Simulation summary

- HfS2SnTe2 (space group P2/m), nanosheet, 1-layer: LDA electronic DOS in a window of about ±0.2 eV centered on the Fermi energy 0.142 states/eV per atom
- AgAl3Ta2(10-10) (space group P63/mmc), 13.4 Å slab: r2SCAN+SOC vacuum work function 4.3 eV
- Fe3Ir (space group Fm-3m): r2SCAN electronic DOS in a window of about ±0.4 eV centered on the Fermi energy 0.443 states/eV per atom, spin polarisation in the vicinity of the Fermi level -27.53 %, maximum site-projected spin moment 3.074 μ_B
- Cd2HgMgS4 (space group P3m1), neutral Mg-site vacancy (V_Mg), supercell size: 32 atoms, reference: pure elements: LDA formation energy 5.8 eV
- AgI5Na4(11-20) (space group R-3m), 6.7 Å slab: LDA valence band maximum below the vacuum level 4.9 eV
- Hf3Zr3NbN8 (space group R-3m), V substituting for Zr, 1 in 6: HISS total magnetic moment per cell 1.144 μ_B, maximum site-projected spin moment 2.151 μ_B
- Al2GaZr (space group P4/mmm), neutral Al-site vacancy (V_Al), supercell size: 32 atoms, reference: pure elements: r2SCAN (remark: doubtful) formation energy 0.5 eV
- AlC3Hf4 (space group P63/mmc), N substitutional on C (N_C) (site 1 of 2), 4.17% N doping: r2SCAN unit-cell parameter a 3.284 angstrom, c 24.88 angstrom, doped-site bond distance d_avg, averaged over the 6 nearest neighbours 2.297 angstrom, change in cell volume per atom -0.318 %
- RbCaF3 (space group P4/mbm), (101) surface, 14.5 Å film: HSE06 E_surf 0.6 J m-2
- PtSe2TaTe2 (space group Pm), nanosheet, number of layers: 2: optB88-vdW energy of cleavage 0.4 J m-2
- PRhTi(10-10) (space group P-62m), 10.8 Å slab: PBEsol vacuum work function 3.8 eV
- AgCaGeNi (space group P4/nmm): PBEsol elastic stiffness coefficient c33 60.18 GPa, elastic stiffness coefficient c44 9.07 GPa, ν (Hill average) 0.375, polycrystalline longitudinal sound velocity 3.611 km s⁻¹, transverse elastic wave velocity in the polycrystal 1.615 km s⁻¹, Debye temperature Θ_D from the average sound velocity 202.9 K